Task: estimate the PBEsol result for Al5N2P2As(11-20) surface in #160 (7.1 Å thick layer).
Answer: EA 3.96 eV